Calculated properties

Task: estimate the r2SCAN result for BaC<sub>6</sub> (P6<sub>3</sub>/mmc, #194).
Answer: shear modulus of elasticity 95 GPa and modulus of elasticity in tension 234 GPa

Task: estimate the r2SCAN+rVV10, with independent particles result for La<sub>3</sub>Al<sub>2</sub>Sn<sub>2</sub> (Immm, #71).
Answer: k (film, λ = 248 nm) 2.32 and film RI at 248 nm 1.96